We ran r2SCAN+rVV10 on a free-standing (100) film of 6 cation layers cut from polar orthorhombic (Pca21) Hf0.5Zr0.5O2 (polar axis c, Hf and Zr in alternate planes, with 2 HF taken up on each face per 26 Å² cell) (remark: not checked against measurements; the bare film is only metastable; sensitive to the arrangement of H) and found that its IP − IP_bare (each from the bulk valence band edge and averaged over both faces) is -0.29 eV.
We ran HSE06 on r2SCAN+rVV10 geometries on a freestanding (100)-oriented antipolar Pbca ZrO2 thin film with a thickness of 6 cation layers (indexing cell 10.1 Å × 5.3 Å × 5.1 Å, O-to-NH substitution density of 2 per 27 Å² per side) (remark: not checked against measurements; the bare film is only metastable; sensitive to the arrangement of H) and found that its IP − IP_bare (each from the bulk valence band edge and averaged over both faces) is -1.54 eV.
When a slab model of the orthorhombic Pca21 HfO2 (011) surface (free-standing, 8 cation layers) (polarized along c, with NH2⁻ and H⁺ bound to the positive and negative surfaces respectively, each at a coverage of 1 per 37 Å²) is calculated with r2SCAN+rVV10 (remark: not checked against measurements; the bare film is only metastable; sensitive to the arrangement of H), the IP − IP_bare (each from the bulk valence band edge and averaged over both faces) is 0.32 eV.